| Formula | Space group | System | Theory | Formation energy [eV/atom] |
|---|---|---|---|---|
| TiULu2O8 | No. 5 | - | HSE06 | -3.44 |
| Sc4NaAs2Te3 | No. 194 | - | r²SCAN | -1.48 |
| Ni5Pt3 | P4/mmm | - | r²SCAN | -0.09 |
| K6HgPtH2S4O12Cl4 | No. 1 | - | r²SCAN | -1.57 |
| ordered Ga0.5Al0.5Sb | No. 122 | - | r2SCAN+rVV10 | -0.22 |
| ScHf2NbC3N | Pmma | - | r²SCAN | -1.24 |
| BiCeOS2 | No. 166 | - | r2SCAN+rVV10 | -1.90 |
| HfPbO3 | No. 161 | - | r²SCAN | -2.78 |
| W3Ta3Ga2N9 | No. 157 | - | r²SCAN | -0.64 |
| CdB4O7 | No. 31 | - | r²SCAN | -2.37 |
| Ru3Ba2Ge3 | No. 193 | - | r2SCAN+rVV10 | 0.05 |
| RuTaTe4 | No. 12 | ISPIN = 1 | r²SCAN | -0.41 |